First-principles data

Crystal, Functional, Remark, Result
cubic InP(110) on cubic ZnSe(110), r2SCAN+rVV10, this method missed its lab check, ΔEc (InP relative to ZnSe) -0.23 eV
hexagonal MoS₂(0001) on 4H SiC(0001)A, r2SCAN+rVV10, this method missed its lab check, ΔEc (MoS₂ relative to SiC) -1.01 eV
F-43m CdS(110) on I-42d CuGaTe2(110), r2SCAN+rVV10 with dielectric-dependent hybrid r2SCAN band edges, this method missed its lab check, ΔEc (CdS relative to CuGaTe₂) -0.49 eV
cubic BeSe(110) on tetragonal CuGaS₂(110), r2SCAN+rVV10, this method missed its lab check, ΔEc (BeSe relative to CuGaS₂) 0.83 eV
"cubic ZnS(100) on cubic GaP(100), coincidence cell 2", r2SCAN+rVV10, this method missed its lab check, ΔEc (ZnS relative to GaP) 0.44 eV
tetragonal CuAlSe₂(110) on cubic BeTe(110), r2SCAN+rVV10 with HSE06 band edges, this method missed its lab check, ΔEc (CuAlSe₂ relative to BeTe) -0.58 eV
F-43m InP(110) on F-43m AlSb(110), r2SCAN+rVV10 with dielectric-dependent hybrid r2SCAN band edges, this method missed its lab check, ΔEc (InP relative to AlSb) -0.84 eV
"cubic ZnTe(100) on cubic InP(100), coincidence cell 2", hybrid DFT (HSE06), this method missed its lab check, ΔEc (ZnTe relative to InP) 1.30 eV
cubic AlP(110) on tetragonal CuGaSe₂(110), r2SCAN+rVV10, this method missed its lab check, ΔEc (AlP relative to CuGaSe₂) 0.32 eV
I-42d CuAlTe2(110) on F-43m CdS(110), r2SCAN+rVV10 with HSE06 band edges, this method missed its lab check, ΔEc (CuAlTe₂ relative to CdS) 1.48 eV
tetragonal CuInSe₂(110) on tetragonal CuInS₂(110), r2SCAN+rVV10 with HSE06 band edges, this method missed its lab check, ΔEc (CuInSe₂ relative to CuInS₂) -0.15 eV
cubic InAs(110) on tetragonal CuAlTe₂(110), r2SCAN+rVV10 with HSE06 band edges, this method missed its lab check, ΔEc (InAs relative to CuAlTe₂) -1.73 eV
cubic BeTe(110) on cubic CdS(110), r2SCAN+rVV10 with dielectric-dependent hybrid r2SCAN band edges, this method missed its lab check, ΔEc (BeTe relative to CdS) 1.51 eV
cubic AlP(110) on cubic GaAs(110), r2SCAN+rVV10 with dielectric-dependent hybrid r2SCAN band edges, this method missed its lab check, ΔEc (AlP relative to GaAs) -0.11 eV
tetragonal CuGaSe₂(110) on cubic Ge(110), r2SCAN+rVV10 with dielectric-dependent hybrid r2SCAN band edges, this method missed its lab check, ΔEc (CuGaSe₂ relative to Ge) -0.05 eV
F-43m AlAs(110) on I-42d CuInSe2(110), r2SCAN+rVV10 with dielectric-dependent hybrid r2SCAN band edges, this method missed its lab check, ΔEc (AlAs relative to CuInSe₂) 1.06 eV